Simulation summary

Compound; Space group; Case; Theory; Specific surface energy [J m-2]
CaIrSn2; #63; (112) surface plane; r2SCAN; 0.88
SrMg16Al12; #217; (111) surface plane; r2SCAN; 0.84
Zr3TaO; #221; (110) surface plane; r2SCAN; 2.00
TiAuAl; #194; (11-24) surface plane; r2SCAN+rVV10; 1.85
Zn5Se4S; #119; (100) surface plane; r2SCAN; 0.44
alpha-Na2IrO3; -; (001) surface plane; r2SCAN; 1.06
Li2Sn2S3; #15; (31-2) surface plane; r2SCAN+rVV10; 0.36
Ru2VIn; #225; (331) surface plane; r2SCAN; 2.30